DFT results

With PBE0-D3(BJ)//ωB97X-D3(BJ), we obtain for gaseous AgI (name: silver monoiodide) (remark: includes a large, rough spin-orbit shift) a vertical IE of 8.68 eV.

With LAK on r2SCAN geometries, we obtain for a Ga atom (bonded to 4 O at 1.80 to 1.88 Å) in amorphous InGaZnO_x (In/Ga/Zn molar ratio 2/2/1) (sample 8, generated by quenching, no defect introduced) (remark: such values missed their lab check; a learned potential made the glass) a C_Q (e²qQ/h) of ⁷¹Ga of -16.6 MHz.

Calculations on a surface Si atom (bonded to 4 Si; 2.7 Å below the surface's top heavy atom; one of 9 alike) of (111)-oriented silicon with its outermost atoms capped 1:1 by CH3 with HSE06 ΔSCF on r2SCAN+rVV10 geometries yield a Si 2p3/2 XPS binding energy on the vacuum scale with single-line experimental calibration of 103.05 eV and a Si 2p3/2 binding energy shift relative to the substrate peak of -0.10 eV.

Calculations on the gas-phase dissociative electron attachment e⁻ + 1-C4F8 → CF3CF2CFCF + F⁻ (parent molecule: octafluoro-1-butene) with B2GP-PLYP-D3(BJ)//ωB97X-D3(BJ) (remark: not checked against measurements) yield a thermochemical onset at 0 K of 2.01 eV.